First-principles data

Ti$_{3}$ZrN$_{4}$ [C2/m, No. 12] by PBEsol -> lattice parameter a 10.07 Å, lattice constant b 3.038 Å, lattice parameter c 5.288 Å, calculated density 6.062 g cm⁻³, mean nearest-neighbour (NN) spacing 2.096 Å, interaxial angle β in the conventional cell 99.97 °
MoSi2-type CuHf$_{2}$, +1.2% uniaxial strain along [001] by PBEsol -> lattice parameter a 3.121 Å, lattice parameter c 11.14 Å, calculated density 12.87 g cm⁻³, mean nearest-neighbour (NN) spacing 2.810 Å, shortest center-to-vertex distance in the Cu coordination polyhedron 2.810 Å, longest center-to-vertex distance in the Cu coordination polyhedron 3.121 Å [measured: unstrained CuHf2 (C11b, I4/mmm): a = 3.164, c = 11.153 Å]
zinc-blende SiGe by PBEsol -> lattice parameter a 5.557 Å, calculated density 3.899 g cm⁻³, mean nearest-neighbour (NN) spacing 2.406 Å, shortest center-to-vertex distance in the Si coordination polyhedron 2.406 Å, longest center-to-vertex distance in the Si coordination polyhedron 2.406 Å
CoMnSeTe [P3m1, No. 156], +0.5% uniaxial strain along [0001] by PBEsol -> lattice parameter a 3.735 Å, lattice parameter c 5.602 Å, calculated density 7.861 g cm⁻³, mean nearest-neighbour (NN) spacing 2.515 Å, shortest center-to-vertex distance in the Co coordination polyhedron 2.464 Å, longest center-to-vertex distance in the Co coordination polyhedron 2.616 Å
EuCuAl4 [Cmcm] by PBE+U -> lattice parameter a 4.191 Å, lattice constant b 15.82 Å, lattice parameter c 6.795 Å
Na4TiP2O9 [Cmme] by PBEsol -> lattice parameter a 7.018 Å, lattice constant b 15.55 Å, lattice parameter c 7.607 Å, calculated density 2.766 g cm⁻³, mean nearest-neighbour (NN) spacing 1.777 Å, shortest center-to-vertex distance in the P coordination polyhedron 1.524 Å
AlB$_{7}$N$_{8}$ [Amm2, No. 38] by rev-vdW-DF2 -> lattice parameter a 2.571 Å, lattice constant b 12.84 Å, lattice parameter c 9.058 Å, calculated density 2.385 g cm⁻³, mean nearest-neighbour (NN) spacing 1.467 Å
Zn$_{3}$MgO$_{4}$ [P3m1, No. 156] by PBEsol -> lattice parameter a 3.250 Å, lattice parameter c 20.75 Å, calculated density 4.977 g cm⁻³, mean nearest-neighbour (NN) spacing 1.973 Å
NaLiTaNbO6 [R3], +1.2% uniaxial strain along [0001] by PBE -> lattice parameter a 5.322 Å, lattice parameter c 15.47 Å, calculated density 5.249 g cm⁻³, mean nearest-neighbour (NN) spacing 1.974 Å, shortest center-to-vertex distance in the O coordination polyhedron 1.892 Å, longest center-to-vertex distance in the O coordination polyhedron 2.162 Å
AlInO$_{3}$ [P6$_{3}$/mmc, No. 194] by PBEsol -> lattice parameter a 3.254 Å, lattice parameter c 11.90 Å, calculated density 5.777 g cm⁻³, mean nearest-neighbour (NN) spacing 1.940 Å
Fe$_{3}$Li$_{2}$TeO$_{8}$ [P6$_{3}$mc, No. 186] by PBE -> lattice parameter a 5.955 Å, lattice parameter c 9.884 Å, calculated density 4.780 g cm⁻³, mean nearest-neighbour (NN) spacing 1.965 Å, shortest center-to-vertex distance in the O coordination polyhedron 1.842 Å, longest center-to-vertex distance in the O coordination polyhedron 2.125 Å
Al$_{3}$As$_{2}$Sb [I-4m2, No. 119] by PBEsol -> lattice parameter a 4.135 Å, lattice parameter c 17.48 Å, calculated density 3.918 g cm⁻³, mean nearest-neighbour (NN) spacing 2.508 Å